First-principles data

Within HSE06 ΔSCF on r2SCAN+rVV10 geometries, an N atom (in C8H20MoN3; bonded to 2 H and Mo; accepting an H bond from O) of the adsorbed product of the step O-Mo(NtBu)2(NMe2)* + NH3 → O-Mo(NtBu)2(NH2)* + HNMe2 (earlier: Mo(NtBu)2(NMe2)2 binds at O-H and loses NMe2 as HNMe2) on α-cristobalite SiO2(101) slab with single (Q3) silanols at a coverage of 4.9 nm⁻² (coverage 0.61 per nm²) (remark: not checked against measurements; the product may have lower forms) is found to have a core-level N 1s binding-energy shift (relative to N bonded to 3 H in gaseous NH3) of -1.38 eV.